Calculated properties

At the r²SCAN+rVV10 level, Sn<sub>3</sub>Sb<sub>2</sub> in R-3m, No. 166 shows a V/N of 29 Å³/atom.